Computed values

HSE06 on r2SCAN+rVV10 geometries gives CaTiO₃ (perovskite, 8 f.u. cell, 6 Hf in place of Ti) (one special quasirandom structure, stress-free) (remark: not checked against measurements) an energy relative to 0.25 perovskite CaTiO3 + 0.75 perovskite CaHfO3 of 51.4 meV per formula unit.